Relaxed structures from a DFT study of the reaction O-SiH2(NEt2)* + H2O → O-SiH2(OH)* + HNEt2 (co-reactant's ligand exchange; following O-H* + SiH2(NEt2)2 → O-SiH2(NEt2)* + HNEt2; the grafted Si is bonded to one O of the surface) on hydroxylated α-Al2O3(0001), with 15.3 bridging OH per nm²

They can include metastable forms, forms that only their symmetry keeps from distorting, and reference structures, such as a clean host or a free molecule. Many lattices were held, and may come from another functional. Learned potentials proposed many of the starting structures, and made any amorphous part.

A slab (49 Al, 4 C, 34 H, 1 N, 85 O and 1 Si atoms), relaxed in r2SCAN+rVV10 with the first 35 atoms held:
174
Lattice="12.5758 0 0 -6.2879 10.891 0 0 0 25" pbc="T T F"
Al 0.001 0 6
Al 8.085 1.556 6
Al 3.594 3.112 6
Al -0.897 4.668 6
Al 7.187 6.224 6
Al 2.696 7.78 6
Al -1.796 9.335 6
O 11.002 0.59 6.137
O 1.299 1.069 6.137
O 3.871 1.453 6.137
O 6.511 2.146 6.137
O 9.383 2.625 6.137
O -0.621 3.009 6.137
O 2.019 3.702 6.137
O 4.892 4.181 6.137
O 7.464 4.565 6.137
O -2.472 5.258 6.137
O 0.401 5.737 6.137
O 2.972 6.121 6.137
O 5.612 6.814 6.137
O -4.091 7.293 6.137
O -1.519 7.677 6.137
O 1.121 8.369 6.137
O 3.994 8.848 6.137
O 6.565 9.233 6.137
O -3.37 9.925 6.137
O -0.498 10.404 6.137
O 2.074 10.788 6.137
Al 5.39 1.038 7.002
Al 0.899 2.594 7.002
Al 8.984 4.149 7.002
Al 4.492 5.705 7.002
Al 0.001 7.261 7.002
Al -4.49 8.817 7.002
Al 3.594 10.373 7.002
Al 2.696 0.52 7.277
Al 10.779 2.076 7.279
Al 6.289 3.631 7.278
Al 1.797 5.187 7.28
Al -2.694 6.742 7.278
Al 5.39 8.298 7.279
Al 0.899 9.854 7.277
O 4.277 0.065 8.277
O 6.789 0.559 8.275
O 9.6 0.931 8.278
O -0.215 1.623 8.278
O 2.296 2.115 8.275
O 5.108 2.487 8.275
O 7.869 3.178 8.277
O 10.381 3.671 8.275
O 0.615 4.044 8.281
O 3.376 4.736 8.282
O 5.888 5.227 8.274
O 8.7 5.6 8.275
O -1.111 6.289 8.279
O 1.399 6.782 8.278
O 4.205 7.153 8.283
O 6.97 7.847 8.278
O -3.093 8.338 8.274
O -0.28 8.71 8.277
O 2.479 9.402 8.278
O 4.992 9.895 8.278
O -4.773 10.268 8.276
Al 0.003 0.002 9.145
Al 3.595 3.109 9.147
Al 7.185 6.221 9.147
Al -1.792 9.333 9.145
Al 8.087 1.555 9.15
Al -0.898 4.667 9.154
Al 2.693 7.782 9.15
Al 5.393 1.036 9.604
Al 0.896 2.598 9.608
Al 8.982 4.15 9.605
Al 4.484 5.706 9.612
Al 0.001 7.258 9.608
Al -4.491 8.817 9.602
Al 3.593 10.376 9.61
O 8.36 0.117 10.458
O 11.192 0.482 10.472
O 1.115 0.966 10.462
O 3.875 1.675 10.455
O 6.697 2.03 10.462
O 9.192 2.517 10.455
O -0.628 3.229 10.461
O 2.21 3.584 10.464
O 4.711 4.074 10.458
O 7.464 4.79 10.457
O -2.283 5.149 10.455
O 0.221 5.638 10.475
O 2.955 6.34 10.482
O 5.8 6.702 10.457
O 8.296 7.188 10.457
O -1.522 7.899 10.455
O 1.309 8.254 10.468
O 3.808 8.742 10.458
O 6.567 9.46 10.455
O -3.183 9.813 10.458
O -0.682 10.295 10.458
Al 2.705 0.518 11.375
Al 10.764 2.081 11.39
Al 6.296 3.627 11.379
Al 1.797 5.167 11.417
Al -2.7 6.736 11.372
Al 5.398 8.303 11.378
Al 0.903 9.85 11.381
Al -0.007 0.016 11.706
Al 8.065 1.57 11.721
Al 3.584 3.128 11.71
Al -0.909 4.685 11.724
Al 7.161 6.244 11.714
Al 2.686 7.79 11.714
Al -1.819 9.354 11.708
O 4.243 7.33 12.528
O -0.278 8.869 12.548
O 6.94 0.432 12.603
H 4.836 0.592 12.64
O 9.604 1.111 12.565
O -0.384 1.554 12.624
O 2.466 1.992 12.604
H 0.345 2.206 12.603
O 5.122 2.65 12.559
O 7.662 3.098 12.616
O -2.06 3.57 12.576
H 8.424 3.703 12.631
O 0.627 4.213 12.554
O 3.189 4.646 12.615
O 6.044 5.109 12.606
H 3.935 5.271 12.628
O 8.703 5.773 12.562
O -1.321 6.223 12.613
H -0.611 6.887 12.575
O 6.771 7.771 12.616
O -2.944 8.223 12.597
H 7.533 8.377 12.635
O 2.274 9.307 12.626
O 5.154 9.793 12.607
O -4.756 10.435 12.557
O -2.212 10.873 12.62
O 1.6 6.681 12.709
H 3.026 9.925 12.664
H 7.327 0.155 13.438
H 2.89 1.693 13.413
H 6.457 4.815 13.423
H -2.552 7.942 13.429
H 5.542 9.47 13.425
H 9.745 1.327 13.496
H 5.295 2.914 13.463
H -1.883 3.369 13.501
H 0.779 4.482 13.488
H 8.858 6.051 13.465
H 4.396 7.488 13.46
H -0.119 9.104 13.464
H -4.573 10.689 13.462
H 11.572 1.626 14.154
Si 1.599 6.732 14.338
H 1.311 2.569 14.838
H 0.649 7.772 14.813
O 10.95 1.871 14.897
H 2.955 7.037 14.868
H 2.984 4.443 15.069
N 1.082 5.257 15.094
H -0.908 5.849 15.101
H -0.661 4.199 15.616
H 11.287 1.463 15.698
C 2.097 4.387 15.706
C -0.253 5.214 15.707
C 1.657 2.934 15.81
H 2.498 2.317 16.14
H 0.848 2.803 16.534
H 2.386 4.753 16.704
C -0.287 5.66 17.162
H 0.092 6.681 17.264
H -1.311 5.634 17.544
H 0.32 5.01 17.799

A slab (49 Al, 4 C, 34 H, 1 N, 85 O and 1 Si atoms), relaxed in r2SCAN+rVV10 with the first 35 atoms held:
174
Lattice="12.5758 0 0 -6.2879 10.891 0 0 0 25" pbc="T T F"
Al 0.001 0 6
Al 8.085 1.556 6
Al 3.594 3.112 6
Al -0.897 4.668 6
Al 7.187 6.224 6
Al 2.696 7.78 6
Al -1.796 9.335 6
O 11.002 0.59 6.137
O 1.299 1.069 6.137
O 3.871 1.453 6.137
O 6.511 2.146 6.137
O 9.383 2.625 6.137
O -0.621 3.009 6.137
O 2.019 3.702 6.137
O 4.892 4.181 6.137
O 7.464 4.565 6.137
O -2.472 5.258 6.137
O 0.401 5.737 6.137
O 2.972 6.121 6.137
O 5.612 6.814 6.137
O -4.091 7.293 6.137
O -1.519 7.677 6.137
O 1.121 8.369 6.137
O 3.994 8.848 6.137
O 6.565 9.233 6.137
O -3.37 9.925 6.137
O -0.498 10.404 6.137
O 2.074 10.788 6.137
Al 5.39 1.038 7.002
Al 0.899 2.594 7.002
Al 8.984 4.149 7.002
Al 4.492 5.705 7.002
Al 0.001 7.261 7.002
Al -4.49 8.817 7.002
Al 3.594 10.373 7.002
Al 2.695 0.52 7.278
Al 10.78 2.075 7.278
Al 6.289 3.631 7.278
Al 1.798 5.187 7.28
Al -2.693 6.742 7.277
Al 5.389 8.299 7.28
Al 0.899 9.854 7.277
O 4.277 0.066 8.277
O 6.789 0.559 8.277
O 9.598 0.932 8.276
O -0.213 1.623 8.276
O 2.298 2.114 8.275
O 5.108 2.488 8.277
O 7.869 3.178 8.279
O 10.38 3.672 8.273
O 0.618 4.045 8.277
O 3.378 4.736 8.283
O 5.889 5.227 8.276
O 8.7 5.6 8.276
O -1.112 6.289 8.278
O 1.4 6.783 8.278
O 4.206 7.152 8.285
O 6.969 7.847 8.278
O -3.094 8.338 8.275
O -0.281 8.711 8.276
O 2.478 9.403 8.278
O 4.991 9.894 8.276
O -4.775 10.267 8.278
Al 3.596 3.11 9.149
Al -0.894 4.665 9.147
Al 7.185 6.223 9.142
Al -1.794 9.333 9.145
Al 0 0.002 9.152
Al 8.088 1.555 9.15
Al 2.693 7.782 9.153
Al 5.391 1.037 9.605
Al 0.899 2.595 9.608
Al 8.984 4.149 9.603
Al 4.484 5.707 9.615
Al 0.002 7.26 9.605
Al -4.496 8.821 9.604
Al 3.594 10.373 9.608
O -0.626 3.234 10.447
O 8.364 0.12 10.462
O 11.19 0.484 10.455
O 1.113 0.963 10.462
O 3.875 1.676 10.458
O 6.699 2.031 10.465
O 9.196 2.521 10.462
O 2.212 3.585 10.462
O 4.712 4.075 10.461
O 7.464 4.788 10.456
O -2.284 5.145 10.457
O 0.221 5.639 10.468
O 2.955 6.338 10.486
O 5.8 6.703 10.469
O 8.298 7.187 10.457
O -1.522 7.901 10.452
O 1.307 8.252 10.469
O 3.802 8.737 10.453
O 6.562 9.455 10.464
O -3.185 9.814 10.46
O -0.682 10.296 10.458
Al 2.698 0.519 11.384
Al 10.782 2.077 11.378
Al 6.294 3.627 11.381
Al 1.795 5.165 11.416
Al -2.694 6.74 11.366
Al 5.382 8.307 11.388
Al 0.905 9.848 11.38
Al 12.555 0.023 11.725
Al 8.066 1.572 11.72
Al 3.582 3.128 11.713
Al -0.909 4.688 11.71
Al 7.173 6.232 11.701
Al 2.685 7.782 11.722
Al -1.818 9.358 11.707
O 0.621 4.212 12.544
O -0.279 8.87 12.548
O 6.944 0.433 12.605
H 4.83 0.596 12.644
O 9.608 1.111 12.568
O -0.419 1.554 12.618
O 2.461 1.996 12.601
H 0.327 2.182 12.62
O 5.124 2.656 12.563
O 7.667 3.098 12.623
O -2.038 3.564 12.607
H 8.429 3.704 12.639
O 3.186 4.646 12.617
O 6.058 5.114 12.616
H 3.921 5.284 12.642
O 8.715 5.763 12.552
O -1.318 6.225 12.607
H -0.605 6.887 12.57
O 4.239 7.337 12.55
O 6.811 7.77 12.616
O -2.945 8.223 12.594
H 7.56 8.399 12.598
O 2.271 9.306 12.624
O 5.126 9.792 12.57
H 3.034 9.913 12.649
O -4.763 10.435 12.559
O -2.214 10.874 12.622
O 1.592 6.674 12.713
H 7.34 0.143 13.432
H 2.856 1.7 13.426
H -1.615 3.272 13.42
H 6.479 4.802 13.422
H -2.55 7.944 13.425
H 9.773 1.393 13.469
H 5.287 2.922 13.468
H 0.767 4.482 13.479
H 8.897 6.017 13.456
H 4.374 7.549 13.483
H -0.118 9.105 13.464
H 5.286 9.598 13.501
H -4.613 10.664 13.477
H 6.231 7.905 14.158
Si 1.581 6.701 14.344
H 1.185 2.525 14.798
H 0.628 7.74 14.82
H 2.93 6.977 14.892
O 5.636 8.227 14.89
H 2.916 4.366 15.039
N 1.033 5.22 15.079
H -0.949 5.834 15.09
H -0.723 4.163 15.552
C 2.03 4.319 15.678
C -0.304 5.173 15.677
H 5.898 7.788 15.701
C 1.557 2.874 15.766
H 2.391 2.233 16.069
H 0.763 2.741 16.506
H 2.328 4.668 16.679
C -0.344 5.56 17.15
H 0.051 6.571 17.293
H -1.371 5.536 17.526
H 0.25 4.878 17.764

A slab (49 Al, 4 C, 34 H, 1 N, 85 O and 1 Si atoms), relaxed in r2SCAN+rVV10 with the first 35 atoms held:
174
Lattice="12.5758 0 0 -6.2879 10.891 0 0 0 25" pbc="T T F"
Al 0.001 0 6
Al 8.085 1.556 6
Al 3.594 3.112 6
Al -0.897 4.668 6
Al 7.187 6.224 6
Al 2.696 7.78 6
Al -1.796 9.335 6
O 11.002 0.59 6.137
O 1.299 1.069 6.137
O 3.871 1.453 6.137
O 6.511 2.146 6.137
O 9.383 2.625 6.137
O -0.621 3.009 6.137
O 2.019 3.702 6.137
O 4.892 4.181 6.137
O 7.464 4.565 6.137
O -2.472 5.258 6.137
O 0.401 5.737 6.137
O 2.972 6.121 6.137
O 5.612 6.814 6.137
O -4.091 7.293 6.137
O -1.519 7.677 6.137
O 1.121 8.369 6.137
O 3.994 8.848 6.137
O 6.565 9.233 6.137
O -3.37 9.925 6.137
O -0.498 10.404 6.137
O 2.074 10.788 6.137
Al 5.39 1.038 7.002
Al 0.899 2.594 7.002
Al 8.984 4.149 7.002
Al 4.492 5.705 7.002
Al 0.001 7.261 7.002
Al -4.49 8.817 7.002
Al 3.594 10.373 7.002
Al 2.696 0.52 7.278
Al 10.78 2.075 7.279
Al 6.289 3.631 7.279
Al 1.798 5.187 7.28
Al -2.694 6.742 7.277
Al 5.389 8.299 7.28
Al 0.899 9.855 7.278
O 4.277 0.066 8.278
O 6.789 0.559 8.277
O 9.599 0.931 8.278
O -0.214 1.622 8.277
O 2.297 2.114 8.275
O 5.109 2.487 8.276
O 7.87 3.178 8.279
O 10.38 3.672 8.273
O 0.617 4.045 8.277
O 3.377 4.736 8.282
O 5.888 5.227 8.273
O 8.7 5.6 8.275
O -1.112 6.289 8.278
O 1.398 6.783 8.277
O 4.205 7.153 8.284
O 6.971 7.848 8.276
O -3.093 8.338 8.275
O -0.281 8.711 8.277
O 2.479 9.402 8.28
O 4.992 9.893 8.278
O -4.774 10.267 8.279
Al 3.596 3.11 9.148
Al -0.896 4.665 9.148
Al 7.184 6.222 9.138
Al -1.793 9.333 9.145
Al 0.001 0.002 9.151
Al 8.088 1.555 9.152
Al 2.692 7.78 9.154
Al 5.392 1.038 9.606
Al 0.899 2.596 9.607
Al 8.982 4.149 9.605
Al 4.484 5.706 9.615
Al 0.002 7.26 9.606
Al -4.494 8.819 9.603
Al 3.593 10.373 9.609
O -0.626 3.233 10.449
O 8.364 0.121 10.464
O 11.189 0.48 10.463
O 1.114 0.964 10.462
O 3.875 1.675 10.457
O 6.698 2.032 10.465
O 9.197 2.521 10.462
O 2.21 3.584 10.461
O 4.711 4.072 10.459
O 7.461 4.787 10.455
O -2.285 5.144 10.459
O 0.22 5.639 10.468
O 2.953 6.339 10.481
O 5.805 6.709 10.453
O 8.299 7.187 10.456
O -1.522 7.901 10.454
O 1.307 8.254 10.469
O 3.803 8.738 10.459
O 6.566 9.456 10.465
O -3.187 9.813 10.463
O -0.683 10.296 10.458
Al 2.7 0.518 11.38
Al 10.78 2.078 11.382
Al 6.293 3.627 11.394
Al 1.796 5.166 11.413
Al -2.695 6.738 11.371
Al 5.386 8.303 11.38
Al 0.904 9.85 11.381
Al 12.559 0.027 11.721
Al 8.065 1.575 11.72
Al 3.581 3.127 11.711
Al -0.907 4.687 11.712
Al 7.175 6.23 11.691
Al 2.684 7.784 11.725
Al -1.82 9.356 11.709
O 0.624 4.212 12.544
O 8.71 5.763 12.549
O 4.242 7.341 12.534
O -0.28 8.871 12.548
O 6.941 0.435 12.603
H 4.831 0.594 12.641
O 9.606 1.112 12.573
O -0.417 1.552 12.621
O 2.462 1.993 12.603
H 0.325 2.185 12.623
O 5.119 2.656 12.566
O 7.658 3.095 12.623
O -2.035 3.564 12.609
O 3.186 4.647 12.612
O 6.03 5.13 12.576
H 3.934 5.269 12.616
O -1.317 6.225 12.607
H -0.605 6.888 12.568
O 6.802 7.769 12.616
O -2.945 8.222 12.598
H 7.558 8.389 12.623
O 2.268 9.307 12.627
O 5.134 9.788 12.583
O -4.765 10.436 12.569
O -2.215 10.873 12.622
H 8.404 3.72 12.656
O 1.592 6.677 12.711
H 3.029 9.914 12.66
H 7.33 0.149 13.434
H 2.878 1.704 13.42
H -1.61 3.275 13.423
H -2.548 7.936 13.425
H 9.756 1.415 13.47
H 5.3 2.91 13.472
H 0.782 4.484 13.478
H 6.284 4.953 13.486
H 8.873 5.986 13.466
H 4.415 7.347 13.482
H -0.12 9.103 13.465
H 5.398 9.522 13.466
H -4.608 10.733 13.466
H 6.319 7.305 14.155
Si 1.57 6.718 14.342
H 1.255 2.55 14.808
H 0.591 7.739 14.805
O 5.832 6.933 14.935
H 2.909 7.032 14.892
H -0.951 5.795 15.046
H 2.953 4.425 15.073
N 1.046 5.23 15.076
H -0.691 4.136 15.532
C 2.056 4.358 15.696
C -0.3 5.158 15.652
H 6.087 7.462 15.695
C 1.614 2.902 15.779
H 2.46 2.279 16.086
H 0.818 2.752 16.514
H 2.33 4.717 16.7
C -0.375 5.56 17.118
H -0.014 6.584 17.254
H -1.406 5.509 17.48
H 0.231 4.904 17.749

A slab (49 Al, 4 C, 34 H, 1 N, 85 O and 1 Si atoms), relaxed in r2SCAN+rVV10 with the first 35 atoms held:
174
Lattice="12.5758 0 0 -6.2879 10.891 0 0 0 25" pbc="T T F"
Al 0.001 0 6
Al 8.085 1.556 6
Al 3.594 3.112 6
Al -0.897 4.668 6
Al 7.187 6.224 6
Al 2.696 7.78 6
Al -1.796 9.335 6
O 11.002 0.59 6.137
O 1.299 1.069 6.137
O 3.871 1.453 6.137
O 6.511 2.146 6.137
O 9.383 2.625 6.137
O -0.621 3.009 6.137
O 2.019 3.702 6.137
O 4.892 4.181 6.137
O 7.464 4.565 6.137
O -2.472 5.258 6.137
O 0.401 5.737 6.137
O 2.972 6.121 6.137
O 5.612 6.814 6.137
O -4.091 7.293 6.137
O -1.519 7.677 6.137
O 1.121 8.369 6.137
O 3.994 8.848 6.137
O 6.565 9.233 6.137
O -3.37 9.925 6.137
O -0.498 10.404 6.137
O 2.074 10.788 6.137
Al 5.39 1.038 7.002
Al 0.899 2.594 7.002
Al 8.984 4.149 7.002
Al 4.492 5.705 7.002
Al 0.001 7.261 7.002
Al -4.49 8.817 7.002
Al 3.594 10.373 7.002
Al 2.696 0.52 7.277
Al 10.78 2.075 7.279
Al 6.289 3.631 7.277
Al 1.797 5.187 7.281
Al -2.693 6.742 7.278
Al 5.39 8.298 7.279
Al 0.899 9.854 7.277
O 4.277 0.066 8.277
O 6.789 0.559 8.275
O 9.601 0.931 8.278
O -0.215 1.623 8.279
O 2.296 2.115 8.275
O 5.108 2.487 8.275
O 7.869 3.178 8.277
O 10.381 3.671 8.275
O 0.615 4.045 8.281
O 3.376 4.736 8.282
O 5.888 5.227 8.274
O 8.7 5.6 8.275
O -1.111 6.289 8.279
O 1.399 6.782 8.278
O 4.205 7.153 8.283
O 6.971 7.847 8.278
O -3.093 8.338 8.275
O -0.28 8.71 8.277
O 2.48 9.402 8.278
O 4.992 9.895 8.278
O -4.773 10.268 8.276
Al 0.003 0.002 9.146
Al 3.595 3.11 9.147
Al 7.186 6.221 9.147
Al -1.792 9.333 9.145
Al 8.087 1.556 9.15
Al -0.898 4.667 9.154
Al 2.693 7.782 9.15
Al 5.393 1.036 9.604
Al 0.896 2.598 9.608
Al 8.982 4.15 9.605
Al 4.483 5.706 9.611
Al 0.001 7.258 9.608
Al -4.491 8.817 9.602
Al 3.593 10.376 9.61
O 8.36 0.118 10.458
O 11.192 0.482 10.472
O 1.115 0.966 10.462
O 3.875 1.675 10.454
O 6.697 2.03 10.462
O 9.192 2.517 10.455
O -0.628 3.229 10.461
O 2.21 3.584 10.464
O 4.711 4.074 10.457
O 7.464 4.79 10.457
O -2.283 5.149 10.456
O 0.221 5.638 10.474
O 2.955 6.341 10.482
O 5.8 6.701 10.457
O 8.297 7.188 10.457
O -1.522 7.899 10.455
O 1.309 8.255 10.467
O 3.808 8.743 10.459
O 6.567 9.46 10.456
O -3.183 9.814 10.458
O -0.683 10.296 10.458
Al 2.705 0.519 11.375
Al 10.764 2.08 11.391
Al 6.296 3.627 11.379
Al 1.798 5.167 11.417
Al -2.7 6.736 11.372
Al 5.398 8.302 11.378
Al 0.903 9.85 11.381
Al -0.007 0.016 11.708
Al 8.066 1.571 11.721
Al 3.583 3.127 11.71
Al -0.909 4.685 11.724
Al 7.161 6.243 11.714
Al 2.686 7.79 11.714
Al -1.819 9.354 11.708
O 4.243 7.329 12.528
O -0.278 8.869 12.548
O 6.94 0.433 12.603
H 4.835 0.592 12.641
O 9.604 1.112 12.566
O -0.384 1.553 12.624
O 2.465 1.992 12.602
H 0.346 2.204 12.605
O 5.122 2.65 12.559
O 7.661 3.098 12.616
O -2.059 3.57 12.577
H 8.423 3.705 12.631
O 0.627 4.214 12.554
O 3.189 4.646 12.614
O 6.044 5.109 12.606
H 3.935 5.272 12.628
O 8.703 5.773 12.562
O -1.321 6.223 12.614
H -0.61 6.887 12.575
O 6.772 7.771 12.617
O -2.944 8.223 12.598
H 7.534 8.377 12.634
O 2.273 9.307 12.627
O 5.154 9.792 12.609
O -4.756 10.434 12.556
O -2.212 10.873 12.62
O 1.599 6.682 12.709
H 3.025 9.926 12.665
H 7.328 0.156 13.438
H 2.885 1.694 13.414
H 6.458 4.815 13.423
H -2.548 7.941 13.428
H 5.544 9.465 13.425
H 9.749 1.336 13.495
H 5.294 2.915 13.463
H -1.881 3.372 13.502
H 0.783 4.483 13.488
H 8.855 6.055 13.465
H 4.395 7.486 13.46
H -0.12 9.106 13.463
H -4.568 10.678 13.463
H 11.573 1.616 14.159
Si 1.593 6.737 14.337
H 1.351 2.581 14.818
H 0.632 7.77 14.807
O 10.957 1.863 14.905
H 2.944 7.057 14.869
H 3.002 4.473 15.077
N 1.088 5.261 15.097
H -0.909 5.829 15.101
H -0.642 4.177 15.601
H 11.236 1.37 15.68
C 2.11 4.4 15.707
C -0.249 5.196 15.703
C 1.688 2.941 15.794
H 2.535 2.33 16.123
H 0.876 2.791 16.512
H 2.388 4.761 16.71
C -0.293 5.625 17.163
H 0.067 6.652 17.278
H -1.318 5.577 17.544
H 0.324 4.98 17.794

A slab (49 Al, 4 C, 32 H, 1 N, 84 O and 1 Si atoms), relaxed in r2SCAN+rVV10 with the first 35 atoms held:
171
Lattice="12.5758 0 0 -6.2879 10.891 0 0 0 25" pbc="T T F"
Al 0.001 0 6
Al 8.085 1.556 6
Al 3.594 3.112 6
Al -0.897 4.668 6
Al 7.187 6.224 6
Al 2.696 7.78 6
Al -1.796 9.335 6
O 11.002 0.59 6.137
O 1.299 1.069 6.137
O 3.871 1.453 6.137
O 6.511 2.146 6.137
O 9.383 2.625 6.137
O -0.621 3.009 6.137
O 2.019 3.702 6.137
O 4.892 4.181 6.137
O 7.464 4.565 6.137
O -2.472 5.258 6.137
O 0.401 5.737 6.137
O 2.972 6.121 6.137
O 5.612 6.814 6.137
O -4.091 7.293 6.137
O -1.519 7.677 6.137
O 1.121 8.369 6.137
O 3.994 8.848 6.137
O 6.565 9.233 6.137
O -3.37 9.925 6.137
O -0.498 10.404 6.137
O 2.074 10.788 6.137
Al 5.39 1.038 7.002
Al 0.899 2.594 7.002
Al 8.984 4.149 7.002
Al 4.492 5.705 7.002
Al 0.001 7.261 7.002
Al -4.49 8.817 7.002
Al 3.594 10.373 7.002
Al 2.696 0.519 7.278
Al 10.78 2.075 7.279
Al 6.289 3.631 7.278
Al 1.797 5.187 7.28
Al -2.694 6.742 7.278
Al 5.39 8.299 7.28
Al 0.899 9.854 7.278
O 4.277 0.066 8.277
O 6.789 0.559 8.277
O 9.599 0.932 8.278
O -0.215 1.623 8.278
O 2.297 2.114 8.273
O 5.108 2.486 8.276
O 7.87 3.178 8.28
O 10.38 3.671 8.275
O 0.616 4.045 8.277
O 3.377 4.736 8.282
O 5.889 5.226 8.274
O 8.7 5.6 8.277
O -1.112 6.289 8.279
O 1.399 6.783 8.278
O 4.205 7.153 8.282
O 6.97 7.846 8.278
O -3.094 8.338 8.274
O -0.281 8.711 8.276
O 2.478 9.403 8.279
O 4.991 9.895 8.277
O -4.774 10.267 8.277
Al 0.002 0.001 9.15
Al 3.595 3.109 9.147
Al -0.897 4.665 9.15
Al 7.185 6.221 9.148
Al -1.795 9.333 9.145
Al 8.088 1.555 9.151
Al 2.693 7.782 9.151
Al 5.392 1.037 9.605
Al 0.897 2.595 9.607
Al 8.981 4.15 9.607
Al 4.484 5.705 9.611
Al 0 7.261 9.606
Al -4.495 8.818 9.604
Al 3.593 10.374 9.608
O 8.363 0.12 10.461
O 11.188 0.48 10.464
O 1.112 0.965 10.461
O 3.873 1.674 10.456
O 6.698 2.031 10.465
O 9.197 2.521 10.464
O -0.624 3.235 10.454
O 2.209 3.583 10.458
O 4.711 4.072 10.457
O 7.463 4.789 10.46
O -2.285 5.146 10.462
O 0.221 5.639 10.471
O 2.956 6.341 10.478
O 5.798 6.7 10.459
O 8.295 7.187 10.458
O -1.524 7.9 10.455
O 1.307 8.255 10.468
O 3.805 8.741 10.458
O 6.564 9.459 10.457
O -3.186 9.814 10.458
O -0.683 10.297 10.458
Al 2.696 0.516 11.379
Al 10.782 2.079 11.385
Al 6.294 3.628 11.384
Al 1.8 5.169 11.404
Al -2.702 6.739 11.375
Al 5.396 8.301 11.381
Al 0.903 9.851 11.38
Al 12.554 0.024 11.719
Al 8.066 1.573 11.72
Al 3.581 3.123 11.707
Al -0.909 4.691 11.716
Al 7.161 6.244 11.716
Al 2.682 7.787 11.718
Al -1.821 9.356 11.707
O 0.63 4.216 12.547
O 4.238 7.321 12.533
O -0.28 8.872 12.547
O 6.942 0.435 12.602
H 4.828 0.597 12.64
O 9.608 1.105 12.566
O -0.42 1.549 12.623
O 2.46 1.994 12.607
H 0.329 2.171 12.644
O 5.118 2.653 12.565
O 7.664 3.096 12.625
O -2.036 3.565 12.609
H 8.42 3.711 12.647
O 3.185 4.647 12.597
O 6.043 5.108 12.609
H 3.927 5.276 12.606
O 8.704 5.769 12.562
O -1.32 6.224 12.611
H -0.612 6.89 12.581
O 6.77 7.769 12.618
O -2.945 8.223 12.597
H 7.526 8.382 12.639
O 2.27 9.307 12.626
O 5.14 9.782 12.6
O -4.767 10.438 12.561
O -2.216 10.874 12.62
O 1.599 6.675 12.708
H 3.03 9.916 12.662
H 7.328 0.15 13.435
H 2.885 1.682 13.412
H -1.628 3.281 13.433
H 6.451 4.819 13.431
H -2.557 7.949 13.433
H 5.517 9.487 13.433
H 9.774 1.367 13.472
H 5.272 2.932 13.468
H 0.835 4.484 13.46
H 8.861 6.047 13.465
H 4.384 7.513 13.46
H -0.129 9.112 13.463
H -4.605 10.704 13.467
Si 1.572 6.726 14.342
H 2.225 3.411 14.799
H 0.464 7.609 14.792
H 4.053 5.113 14.912
H -0.84 5.488 14.922
H 2.851 7.262 14.86
N 1.228 5.235 15.145
H -0.345 3.875 15.416
C 2.191 4.206 15.559
C -0.146 4.948 15.576
C 3.599 4.707 15.819
H 4.22 3.873 16.162
H 1.809 3.749 16.48
H 3.611 5.481 16.591
C -0.41 5.307 17.031
H -0.269 6.379 17.188
H -1.435 5.048 17.316
H 0.268 4.777 17.706
